Ga-substituted SrZrO3 perovskite (2 Ga replacing Zr, 1 O vacancy, 8-f.u. cell) (lowest arrangement found, stress-free, space group Amm2, pseudocubic axes a ≤ b ≤ c) was studied in r2SCAN+rVV10 (remark: not checked against measurements), where its unit-cell edge length a equals 4.044 Å, its lattice parameter b equals 4.044 Å, its length of lattice vector c equals 4.055 Å, its formula-unit volume equals 66.33 Å³, its average cation–anion–cation bond angle between linked octahedra equals 159.3 deg and its largest deviation of α, β or γ from 90° equals 0.1 deg.
Within PBEsol, cubic zinc-blende Zn0.67Mg0.33O with Ge substituted on 4.17% of the cation sites and 4.17% of the cation sites left vacant for charge compensation (stress-free, one quasi-random Zn28Mg16Ge2O48 cell) (remark: not checked against measurements) is found to have a unit-cell edge length a of 4.564 Å.
Within r2SCAN, vacancy-compensated Si-doped Al0.75Sc0.25N in the layered hexagonal phase, kept flat, with 6.25% Si and 2.08% vacancies per cation site (clamped to the wurtzite phase's (0001) plane at -2% biaxial strain, one quasi-random Al32Sc12Si3N48 cell) (remark: not checked against measurements) is found to have a unit-cell edge length a of 3.151 Å and a unit-cell dimension along the c axis of 4.654 Å.
Within LDA, polar orthorhombic (Pca21) Hf0.5Zr0.5O2 with Pr on 6.25% of the cation sites and compensating vacancies on 1.56% of the O sites (stress-free, one quasi-random Hf15Zr15Pr2O63 cell) (remark: not checked against measurements) is found to have a unit-cell edge length a of 5.222 Å, a lattice constant b of 5.020 Å and a unit-cell dimension along the c axis of 5.053 Å.
rutile TiO2 with 1 La for Ti and 1 interstitial Li in 16 formula units (lowest arrangement found, stress-free, space group P1, the ideal rutile cell's axes a ≤ b) was studied in r2SCAN+rVV10 (remark: not checked against measurements; the rutile cell is partly reconstructed; the rutile cell can't hold a distortion that may lower it), where its unit-cell edge length a equals 4.634 Å, its lattice parameter b equals 4.684 Å, its length of lattice vector c equals 3.004 Å, its formula-unit volume equals 32.60 Å³ and its largest deviation of α, β or γ from 90° equals 0.9 deg.
Al0.67Sc0.33N with 16.7% cation-site Y doping in the layered-hexagonal (h-BN-type) phase, layers held planar (clamped to the wurtzite phase's (0001) plane at +3% biaxial strain, one quasi-random Al24Sc16Y8N48 cell) was studied in LDA (remark: not checked against measurements), where its unit-cell edge length a equals 3.494 Å and its unit-cell dimension along the c axis equals 4.435 Å.
Within PBEsol, polar orthorhombic (Pca21) ZrO2 with S on 1.56% of the anion sites (stress-free, Zr32O63S cell) (remark: not checked against measurements) is found to have a unit-cell edge length a of 5.273 Å, a lattice constant b of 5.068 Å and a unit-cell dimension along the c axis of 5.077 Å.
Within PBEsol, sphalerite-type ZnO with Na and Y occupying 4.17% and 4.17% of the cation sublattice, respectively (stress-free, one quasi-random Zn44Na2Y2O48 cell) (remark: not checked against measurements) is found to have a unit-cell edge length a of 4.590 Å.
Within r2SCAN, Mg/Ti co-substituted AlN in the layered hexagonal phase, kept flat, with cation-site fractions of 8.33% and 8.33%, respectively (clamped to the wurtzite phase's (0001) plane at +3% biaxial strain, one quasi-random Al40Mg4Ti4N48 cell) (remark: not checked against measurements) is found to have a unit-cell edge length a of 3.245 Å and a unit-cell dimension along the c axis of 4.276 Å.
Within rev-vdW-DF2, tin oxide (SnO) (space group P4/nmm) (litharge structure) is found to have a lattice parameter along the a axis of 3.844 Å and a length of lattice vector c of 4.871 Å. Measurements on SnO (P4/nmm) find a = 3.81, c = 4.82 Å (B10 type).
rutile TiO2 with 1 In for Ti and 1 F for O in 16 formula units (lowest arrangement found, stress-free, space group Cm, the ideal rutile cell's axes a ≤ b) was studied in r2SCAN+rVV10 (remark: not checked against measurements), where its unit-cell edge length a equals 4.608 Å, its lattice parameter b equals 4.608 Å, its length of lattice vector c equals 2.972 Å, its formula-unit volume equals 31.56 Å³ and its largest deviation of α, β or γ from 90° equals 0.4 deg.
zinc blende Zn0.67Mg0.33O with Hf on 4.17% of the cation sites and compensating vacancies on 4.17% of the cation sites (stress-free, one quasi-random Zn28Mg16Hf2O48 cell) was studied in LDA (remark: not checked against measurements), where its unit-cell edge length a equals 4.496 Å.
Zn/Hf co-substituted AlN in the layered hexagonal phase, kept flat, with cation-site fractions of 16.7% and 16.7%, respectively (clamped to the wurtzite phase's (0001) plane at +2% biaxial strain, one quasi-random Al32Zn8Hf8N48 cell) was studied in r2SCAN (remark: not checked against measurements), where its unit-cell edge length a equals 3.283 Å and its unit-cell dimension along the c axis equals 4.512 Å.
nonpolar layered hexagonal Al0.67Sc0.33N with its layers held flat and zinc substituting for 8.33% of the cations and oxygen for 8.33% of the anions (stress-free, one quasi-random Al28Sc16Zn4N44O4 cell) was studied in LDA (remark: not checked against measurements), where its unit-cell edge length a equals 3.405 Å and its unit-cell dimension along the c axis equals 4.281 Å.
Within LDA, Zn/Sn co-substituted AlN in the layered hexagonal phase, kept flat, with cation-site fractions of 12.5% and 12.5%, respectively (stress-free, one quasi-random Al36Zn6Sn6N48 cell) (remark: not checked against measurements) is found to have a unit-cell edge length a of 3.329 Å and a unit-cell dimension along the c axis of 4.317 Å.
Zn/Zr co-substituted AlN in the layered hexagonal phase, kept flat, with cation-site fractions of 16.7% and 16.7%, respectively (clamped to the wurtzite phase's (0001) plane at +2% biaxial strain, one quasi-random Al32Zn8Zr8N48 cell) was studied in r2SCAN (remark: not checked against measurements), where its unit-cell edge length a equals 3.290 Å and its unit-cell dimension along the c axis equals 4.540 Å.
Within PBEsol, layered hexagonal (held flat) AlN with Y on 33.3% of the cation sites (clamped to the wurtzite phase's (0001) plane at +2% biaxial strain, one quasi-random Al32Y16N48 cell) (remark: not checked against measurements) is found to have a unit-cell edge length a of 3.417 Å and a unit-cell dimension along the c axis of 4.684 Å.
zinc blende GaN with Be on 8.33% of the cation sites and Sn on 8.33% of the cation sites (stress-free, one quasi-random Ga40Be4Sn4N48 cell) was studied in PBEsol (remark: not checked against measurements), where its unit-cell edge length a equals 4.493 Å.
Within PBEsol, zinc blende AlN with Be on 8.33% of the cation sites and Si on 8.33% of the cation sites (stress-free, one quasi-random Al40Be4Si4N48 cell) (remark: not checked against measurements) is found to have a unit-cell edge length a of 4.329 Å.
rock salt-type GaN:Zn,W (25% Zn, 8.33% W, relative to all cations) (stress-free, one quasi-random Ga32Zn12W4N48 cell) was studied in r2SCAN+rVV10 (remark: not checked against measurements), where its unit-cell edge length a equals 4.266 Å.
perovskite CaTiO3 with 2 Ca replaced by Pb in a supercell of 8 formula units (one quasi-random cell, stress-free, space group P42mc, pseudocubic axes a ≤ b ≤ c) was studied in LDA (remark: not checked against measurements), where its unit-cell edge length a equals 3.795 Å, its lattice parameter b equals 3.795 Å, its length of lattice vector c equals 3.843 Å and its formula-unit volume equals 55.34 Å³.
Ho-substituted polar orthorhombic HfO2 with Ho on 6.25% of cation sites and 1.56% of the O sites vacant to compensate it (stress-free, one quasi-random Hf30Ho2O63 cell) was studied in HSE06 (remark: not checked against measurements), where its unit-cell edge length a equals 5.260 Å, its lattice constant b equals 5.050 Å and its unit-cell dimension along the c axis equals 5.091 Å.
sphalerite-type GaN with Sr and Ge occupying 16.7% and 16.7% of the cation sublattice, respectively (stress-free, one quasi-random Ga32Sr8Ge8N48 cell) was studied in r2SCAN+rVV10 (remark: not checked against measurements), where its unit-cell edge length a equals 4.648 Å.
Within r2SCAN, rock salt-type Al0.75Sc0.25N:Mg,Si (8.33% Mg, 8.33% Si, relative to all cations) (stress-free, one quasi-random Al28Sc12Si4Mg4N48 cell) (remark: not checked against measurements) is found to have a unit-cell edge length a of 4.184 Å.